Formula  Space group  System  Theory  Remark  Result
InPd₂Sr₅  Fmmm, #69  substitutional La impurity at the Sr site (3-fold site), 1/20 substitution  r2SCAN+SOC  doubtful: it includes the strain energy of another functional's geometry  ΔE_sub -0.1 eV
Au₄Nb  -  (0001) thin film, ~12 Å slab cut parallel to {111} of the cubic parent structure, with Ni occupying the outermost Au sites  r²SCAN  doubtful  magnetic moment per atom 0.4 μB per atom